Formula	Space group	Functional	Remark	ΔHf [eV atom⁻¹]
HfPdNiCu	Pmmm	r²SCAN	-	-0.3
CsTlCu2Cl4	I222	HSE	-	-1.1
MnCr2Se4	P-1	DFT-LDA	doubtful: it includes the strain energy of another functional's geometry	-0.5
Al4N3P	Cm	r2SCAN+D3(BJ)-ATM	-	-1.1
Al4SbBi3	P-43m	r²SCAN	-	-0.1
MoWSe2Te2	P3m1	rVV10	-	-0.3
Ga2PSb	C2/m	HSE	doubtful: it includes the strain energy of another functional's geometry	0.0
Cu3TaSe2STe	Cm	r2SCAN+D3(BJ)	doubtful: it includes the strain energy of another functional's geometry	-0.5